First-principles data

r2SCAN meta-GGA run on hcp Ru(0001) on both sides of 3.5 B atoms per nm², listed in order from bottom to top, close-packed rows aligned in plane (remark: an idealized interface) finished: Bader charge per area on the B (positive = electron loss) = -0.4 e/nm²
r2SCAN meta-GGA run on face-centred cubic Ir(111) / B / face-centred cubic Ir(111) stack with B at 6.9 × 10¹⁴ cm⁻², bottom to top, close-packed rows parallel, leads twinned (remark: an idealized interface) finished: Bader charge per area on the B (positive = electron loss) = 2.7 e/nm²